With GFN1-xTB (tight binding), we obtain for NbS$_{4}$Se$_{4}$W$_{3}$ (P3m1) a softest optical mode frequency at q = 0 (negative if unstable) of 10.12 1/cm.